First-principles data

| formula | space group | method | result | expt. |
|---|---|---|---|---|
| La3SnS2 | Immm | r2SCAN+rVV10 | volume-normalised absorption cross-section of a small spherical particle in water over 400–700 nm 19 μm²/μm³; volume-normalised absorption cross-section of a small spherical particle in water over 700–1350 nm 10 μm²/μm³ | - |
| NiFeTeO6 | P42nm | r2SCAN+U | effective mass of electrons in the (001) plane 5.6 mₑ; electron effective mass m_e* along the c direction 3.0 mₑ | - |
| trimanganese tetraoxide | C2/m | r2SCAN+U | θ_CW -66 K | Mn3O4 (hausmannite, I41/amd): Curie-Weiss temperature = -564 K (approximate Curie-Weiss fit at high temperature) |
| CaAg2SiTe4 | I-42m | r2SCAN+rVV10 | Bader partial charge averaged over Ag sites 0.12 e; Bader partial charge averaged over Ca sites 1.51 e; Bader partial charge averaged over Si sites 0.98 e; Bader partial charge averaged over Te sites -0.68 e | - |
| Ti3Pd2Al2 | R-3m | r²SCAN | average QTAIM atomic volume of Ti 12.2 Å^3; average QTAIM atomic volume of Pd 24.1 Å^3; average QTAIM atomic volume of Al 12.8 Å^3 | - |
| C6H12N2O8S2 | P-1 | r2SCAN+rVV10 shifted to the HSE06 gap | n(589 nm) at 18° from the a axis 1.56; principal refractive index at 589 nm (23° from b) 1.71; n at 589 nm along the indicatrix axis 49° from the crystallographic c axis 1.72 | - |
| Y2Pt12Si7 | P-3 | r²SCAN | imaginary part of the dielectric constant due to interband transitions at 3 eV 13; imaginary part of the dielectric constant due to interband transitions at 5 eV 10 | - |
| Li3Y2AlS6 | C2/m | r²SCAN | VB1–VB2 splitting 0.00 eV | - |